r2SCAN+rVV10 predicts that CuC2N2H10Cl4 in P21/c has a net moment of 0.00 μB per atom.
HSE06 predicts that NaYO2 (sodium yttrium oxide) in C2/c has a calculated band gap of 5.99 eV.
r2SCAN+U predicts that FeAlTiO5 in C2/m has a calculated band gap of 2.43 eV.
r2SCAN predicts that Ag3MoO3F3 in R3 has an energy of formation of -1.57 eV per atom.